Computed values

Crystal	Symmetry	Case	Functional	Remark	Result
CaRhH$_{3}$	Pm$\bar{3}$m	-	r2SCAN	-	bulk modulus B 114 GPa
Bi$_{2}$O$_{3}$ (bismuth oxide)	P$\bar{3}$m1	(01$\bar{1}$2) facet	r2SCAN	perhaps lowered by a distortion	surface energy σ 0.22 J/m2
Sn5Se6	C2/m	(110) surface	r2SCAN	-	ionisation energy 4.89 eV
Cu$_{2}$CdSiTe$_{2}$S$_{2}$	Fmm2	-	r²SCAN+rVV10	-	net spin moment 0.00 μB/atom
ScIn(BO3)2	R-3	-	r2SCAN	-	theoretical smallest direct gap 5.14 eV
(10$\bar{1}$1) SrCa$_{2}$Sb$_{2}$ surface	P$\bar{3}$m1	-	r2SCAN	-	surface energy σ 0.45 J/m2
NbFe	R$\bar{3}$m	-	r2SCAN	-	elastic shear modulus 84 GPa; E-modulus 219 GPa
CaSc$_{2}$H$_{7}$	I4/mmm	-	r2SCAN	-	formation energy per atom -0.66 eV atom⁻¹